r²SCAN run on Sm2UO6 (Immm) finished: formation energy = -3.69 eV/atom
r²SCAN run on P-phase NbNaO3 finished: mean electron effective mass = 0.64 m_e
r²SCAN run on RhFeTiGe (F-43m, #216) finished: electrons per atom (filled shells, Ti 3d) = 2.9, band centre from the Fermi level (filled shells, Ti 3d) = -2.56 eV, electrons per atom (filled shells, Fe 3d) = 7.0, band centre from the Fermi level (filled shells, Fe 3d) = -1.91 eV, electrons per atom (filled shells, Rh 4d) = 8.4, band centre from the Fermi level (filled shells, Rh 4d) = -3.52 eV
r²SCAN run on Fe2NiSe4 (C2/m, #12) finished: magnetisation = 0.39 T, spin polarisation at Fermi level = 31 %
r²SCAN run on Au5PtPd6 (Cmmm, #65) finished: permittivity at 633 nm (ε1) = -10, permittivity at 633 nm (ε2) = 17
r2SCAN shifted to the HSE06 gap run on PtAgO2 (P2/m, #10) finished: calculated onset above band gap = 0.30 eV, onset of direct absorption at 10 per μm = 2.60 eV, direct absorption at 589 nm = 3.8 per μm, efficiency of an ideal solar cell 0.5 μm thick by direct absorption = 19.2 %
r2SCAN+rVV10 run on PdBi2 (I4/mmm) finished: unscreened plasma energy of free electrons = 6.45 eV, least unscreened plasma energy over polarisations = 5.65 eV, lowest plasmon = 13.82 eV, plasmonic quality −ε1/ε2 at 633 nm = 0.19, sunlight absorbed by an opaque piece = 36 %, daylight through a 10 nm film = 16 %
r²SCAN run on Ba3YSb2O9 (P-3m1) finished: shear modulus = 82.4 GPa, Young's modulus = 206 GPa, Poisson ratio = 0.25, density = 6.51 g/cm³, hydrostatic bulk modulus = 138 GPa, universal anisotropy index = 0.08
r²SCAN run on Pt3NiLa2Sb4 (P-4m2, #115) finished: permittivity at 633 nm (ε1) = 0.90, permittivity at 633 nm (ε2) = 18
r²SCAN run on Nb2Ni3Ge (P63/mmc) finished: reflectance (450 nm) = 57 %, reflectance (550 nm) = 54 %, reflectance (633 nm) = 59 %, reflectance (650 nm) = 59 %
r2SCAN+rVV10 run on ThAg3Br8 (R-3m, #166) finished: formation energy = -1.01 eV/atom
r2SCAN+rVV10 run on AuCsSiSe3 (C2/m, #12) finished: volume = 31.2 Å³/atom